compound; space group; theory; result
CeP2Se6; P42/m; r²SCAN with spin–orbit coupling; "valence spin splitting 0.00 meV; valence spin splitting coefficient α 0.00 eV Å; conduction spin splitting 0.00 meV; conduction spin splitting coefficient α 0.00 eV Å"
tetragonal germanium tetrafluoride; I4/mmm; r²SCAN with spin–orbit coupling; "valence spin splitting 0.00 meV; valence spin splitting coefficient α 0.00 eV Å; conduction spin splitting 0.00 meV; conduction spin splitting coefficient α 0.00 eV Å"
rhombohedral Cs₃Cu₃P₂ (cesium copper phosphide); R-3m; r²SCAN with spin–orbit coupling; "valence spin splitting 0.00 meV; valence spin splitting coefficient α 0.00 eV Å; conduction spin splitting 0.00 meV; conduction spin splitting coefficient α 0.00 eV Å"
monoclinic La₂O₄; C2/m; r²SCAN with spin–orbit coupling; "valence spin splitting 0.00 meV; valence spin splitting coefficient α 0.00 eV Å; conduction spin splitting 0.00 meV; conduction spin splitting coefficient α 0.00 eV Å"
AgGaGeO4; I-4; r²SCAN with spin–orbit coupling; "valence spin splitting 62 meV; conduction spin splitting 0.00 meV"
Th(AsO4)F; C2/m; r²SCAN with spin–orbit coupling; "valence spin splitting 0.00 meV; valence spin splitting coefficient α 0.00 eV Å; conduction spin splitting 0.00 meV; conduction spin splitting coefficient α 0.00 eV Å"
tetragonal ZnBiO₂F; P4mm; r²SCAN with spin–orbit coupling; "valence spin splitting 0.00 meV; conduction spin splitting 110 meV; conduction spin splitting coefficient α 1.2 eV Å"
LuAgSe2; P-3m1; r²SCAN with spin–orbit coupling; "valence spin splitting 0.00 meV; valence spin splitting coefficient α 0.00 eV Å; conduction spin splitting 0.00 meV; conduction spin splitting coefficient α 0.00 eV Å"
tetragonal PtAlTaO₆ (platinum aluminum tantalum oxide); P4₂nm; r²SCAN with spin–orbit coupling; "valence spin splitting 0.00 meV; conduction spin splitting 0.00 meV; conduction spin splitting coefficient α 0.05 eV Å"
CsAgHfS3; P21/m; r²SCAN with spin–orbit coupling; "valence spin splitting 0.00 meV; valence spin splitting coefficient α 0.00 eV Å; conduction spin splitting 0.00 meV; conduction spin splitting coefficient α 0.00 eV Å"
rhombohedral ZnIn₂SnO₆ (zinc indium tin oxide); R3; r²SCAN with spin–orbit coupling; "valence spin splitting 6 meV; conduction spin splitting 0.00 meV"
tetragonal ZnCu₂Sr₂O₂S₂; I4/mmm; r²SCAN with spin–orbit coupling; "valence spin splitting 0.00 meV; valence spin splitting coefficient α 0.00 eV Å; conduction spin splitting 0.00 meV; conduction spin splitting coefficient α 0.00 eV Å"
Na2SrCeF8; I-4m2; r²SCAN with spin–orbit coupling; "valence spin splitting 0.00 meV; conduction spin splitting 0.00 meV"
CaAgScCl6; P-31c; r²SCAN with spin–orbit coupling; "valence spin splitting 0.00 meV; valence spin splitting coefficient α 0.00 eV Å; conduction spin splitting 0.00 meV; conduction spin splitting coefficient α 0.00 eV Å"
orthorhombic Ag₂NO₃Cl; Pnma; r²SCAN with spin–orbit coupling; "valence spin splitting 0.00 meV; valence spin splitting coefficient α 0.00 eV Å; conduction spin splitting 0.00 meV; conduction spin splitting coefficient α 0.00 eV Å"
monoclinic gallium tantalate; C2/m; r²SCAN with spin–orbit coupling; "valence spin splitting 0.00 meV; valence spin splitting coefficient α 0.00 eV Å; conduction spin splitting 0.00 meV; conduction spin splitting coefficient α 0.00 eV Å"
monoclinic Tl₂SrBe₂F₈ (thallium strontium beryllium fluoride); C2; r²SCAN with spin–orbit coupling; "valence spin splitting 4 meV; conduction spin splitting 130 meV"
orthorhombic GaSr₂AsSe₅; Cmc2₁; r²SCAN with spin–orbit coupling; "valence spin splitting 32 meV; conduction spin splitting 0.00 meV; conduction spin splitting coefficient α 0.18 eV Å"
orthorhombic strontium orthosilicate; Fddd; r²SCAN with spin–orbit coupling; "valence spin splitting 0.00 meV; valence spin splitting coefficient α 0.00 eV Å; conduction spin splitting 0.00 meV; conduction spin splitting coefficient α 0.00 eV Å"
Ba3Po2Se; P-3m1; r²SCAN with spin–orbit coupling; "valence spin splitting 0.00 meV; valence spin splitting coefficient α 0.00 eV Å; conduction spin splitting 0.00 meV; conduction spin splitting coefficient α 0.00 eV Å"
triclinic Li₃KGeO₄; P-1; r²SCAN with spin–orbit coupling; "valence spin splitting 0.00 meV; valence spin splitting coefficient α 0.00 eV Å; conduction spin splitting 0.00 meV; conduction spin splitting coefficient α 0.00 eV Å"
C13H12O5; P21; r²SCAN with spin–orbit coupling; "valence spin splitting 0.00 meV; conduction spin splitting 0.00 meV"
orthorhombic BaAg₂Te₂ (barium silver telluride); Pnma; r²SCAN with spin–orbit coupling; "valence spin splitting 0.00 meV; valence spin splitting coefficient α 0.00 eV Å; conduction spin splitting 0.00 meV; conduction spin splitting coefficient α 0.00 eV Å"
monoclinic Ca₅N₂S₂; C2/m; r²SCAN with spin–orbit coupling; "valence spin splitting 0.00 meV; valence spin splitting coefficient α 0.00 eV Å; conduction spin splitting 0.00 meV; conduction spin splitting coefficient α 0.00 eV Å"
trigonal HfHg₃Se₂F₆; P-3m1; r²SCAN with spin–orbit coupling; "valence spin splitting 0.00 meV; valence spin splitting coefficient α 0.00 eV Å; conduction spin splitting 0.00 meV; conduction spin splitting coefficient α 0.00 eV Å"
monoclinic NaTl₅Cl₆ (sodium thallium chloride); C2/m; r²SCAN with spin–orbit coupling; "valence spin splitting 0.00 meV; valence spin splitting coefficient α 0.00 eV Å; conduction spin splitting 0.00 meV; conduction spin splitting coefficient α 0.00 eV Å"
Na3Al2(PO4)2F3; Cmc21; r²SCAN with spin–orbit coupling; "valence spin splitting 0.00 meV; conduction spin splitting 0.00 meV"
K3AlS3; C2/m; r²SCAN with spin–orbit coupling; "valence spin splitting 0.00 meV; valence spin splitting coefficient α 0.00 eV Å; conduction spin splitting 0.00 meV; conduction spin splitting coefficient α 0.00 eV Å"
LaH2At; Pmmn; r²SCAN with spin–orbit coupling; "valence spin splitting 0.00 meV; valence spin splitting coefficient α 0.00 eV Å; conduction spin splitting 0.00 meV; conduction spin splitting coefficient α 0.00 eV Å"
monoclinic NaGa₂PaBr₈ (sodium gallium protactinium bromide); P2/m; r²SCAN with spin–orbit coupling; "valence spin splitting 0.00 meV; valence spin splitting coefficient α 0.00 eV Å; conduction spin splitting 0.00 meV; conduction spin splitting coefficient α 0.00 eV Å"
cubic Ba₆CeO₈ (barium cerium oxide); Fm-3m; r²SCAN with spin–orbit coupling; "valence spin splitting 0.00 meV; valence spin splitting coefficient α 0.00 eV Å; conduction spin splitting 0.00 meV; conduction spin splitting coefficient α 0.00 eV Å"
MgZrTeO6; P-31c; r²SCAN with spin–orbit coupling; "valence spin splitting 0.00 meV; valence spin splitting coefficient α 0.00 eV Å; conduction spin splitting 0.00 meV; conduction spin splitting coefficient α 0.00 eV Å"